Calculated properties

DFT (PBEsol) gives a (010) slab of hafnium platinum silicide (HfPtSi) in #62 (t<sub>film</sub> = 5.8 Å) a mean nearest-neighbour distance of 2.506 Å, a slab thickness between the outermost nuclei of 4.203 Å and a closest atom–atom distance of 2.324 Å.